α-AlF3(01-12) (CN = 5 site), reaction Al* + F* + Hacnac(g) → Al(acnac)* + HF(g) (acnac = 4-iminopent-2-en-2-olate) at a top Al atom (originally bonded to 5 F), 1.92 nm² surface cell by ωB97M-V//r²SCAN+rVV10 (remark: not checked against measurements) → reaction energy of the ligand uptake step -1.13 eV
amorphous Al2O3 with 7.2×10¹⁴ F atoms/cm², reaction AlCl* + F* + SiCl4(g) → AlCl2* + SiFCl3(g) at a top Al atom (originally bonded to 2 O and 2 F), 1.11 nm² surface cell by rev-vdW-DF2//r²SCAN+rVV10 (remark: not checked against measurements; a state may be metastable; one patch of a glass that a learned potential made; the surface is metastable, as it has a lower form) → reaction energy of the ligand uptake step -0.16 eV
bare amorphous HfO2, reaction Hf* + CH3COOH(g) → Hf(CH3COO)* + H* (on O) at a top Hf atom (originally bonded to 5 O), 1.19 nm² cell by ωB97M-V//r²SCAN+rVV10 (remark: not checked against measurements; one patch of a glass that a learned potential made) → reaction energy of the ligand uptake step -3.08 eV